Calculated properties

Task: estimate the PBEsol on r²SCAN+rVV10 geometries result for bulk tetragonal (P42/nmc) HfO2 (clamped to the polar phase's lattice in its (100) plane, pseudocubic indices, fourfold axis in the plane along the polar phase's long axis) (remark: not checked against measurements).
Answer: energy relative to the polar phase at that lattice 83 meV per formula unit